Calculated properties

compound & symmetry & case & theory & remark & result \\
\hline
(0 1 0) NbTaP$_4$ surface & Cm, monoclinic & 4.9 Å slab & DFT (PBEsol) & - & specific surface energy 2.17 J/m² \\
(0 0 1) lead diiodide surface & P4$_2$/mnm, tetragonal & 11.8 Å slab & DFT-LDA & doubtful: it includes the strain energy of another functional's geometry & specific surface energy 0.26 J/m² \\
(11-20) Al$_2$GaPAs$_2$ surface & P3m1, trigonal & 5.9 Å slab & DFT (PBEsol) & - & specific surface energy 0.87 J/m² \\
W$_2$Sn$_2$S$_4$TeSe$_3$ & P3m1, trigonal & - & PET-OMAD-S (machine-learned potential) & doubtful: it includes the strain energy of another functional's geometry & excess enthalpy over a mechanical mixture of P3m1 SnWS$_2$Se$_2$ and P3m1 SnWS$_2$Te$_2$ 23.83 meV/atom \\
Fe3Pt2Ni3 & P-4m2 & - & MACE-MPA-0 (machine-learned potential) & - & elastic constant C$_{44}$ 124.7 GPa \\
InAlN$_2$ & P-4m2, tetragonal & - & PET-OMat-S (machine-learned potential) & - & max. Γ phonon freq. (computed cell) 635.6 cm^-1; excess enthalpy over a mechanical mixture of F-43m AlN and F-43m InN 62.24 meV/atom \\
NbVO4 & Cmmm & - & DFT (PBEsol) & - & volume per atom 10.8 Å³/atom \\
(1 0 0) hafnium titanate surface & I-4m2, tetragonal & 7.8 Å slab & LDA+U & doubtful: it includes the strain energy of another functional's geometry & specific surface energy 1.12 J/m² \\
(10-10) CoTiSi surface & P-62m, hexagonal & 10.3 Å slab & MACE-MPA-0 (machine-learned potential) & - & specific surface energy 2.70 J/m² \\
In$_2$PAs & P3m1, trigonal & In-site Ge (Ge$_\text{In}$) (next to 1 As and 3 P), 25% Ge doping & DFT (PBE) & - & calculated HOMO-LUMO gap 0.000 eV \\
Ga$_4$In$_2$PAs$_5$ & Pm, monoclinic & In-site Ti (Ti$_\text{In}$) (next to 2 As and 2 P), 1 out of 4 & DFT (PBE) & - & total magnetic moment per cell 0.925 μB; highest spin magnetic moment among all atomic sites 0.686 μB \\
SrZn2Si2 & Imm2 & (010) surface, 6.6 Å film & DFT (PBE) & - & work function 3.72 eV \\
GaInN$_2$ & Cm, monoclinic & - & SevenNet-l3i5 (machine-learned potential) & - & volume per atom 13.8 Å³/atom \\
(0 1 0) Al$_4$Cu surface & Immm, orthorhombic & 7.7 Å slab & DFT (PBEsol) & doubtful & N(E) within ~0.2 eV of E$_F$ 0.393 states/eV per atom \\
Zr$_3$S$_4$Se$_2$ & - & atomically thin sheet & HSE06 hybrid DFT & - & calculated largest E$_g$ near the Fermi energy 1.515 eV; calculated HOMO-LUMO gap 1.515 eV \\
AlScGaInO$_6$ & R3, rhombohedral & - & MACE-MPA-0 (machine-learned potential) & - & bulk modulus K 185 GPa \\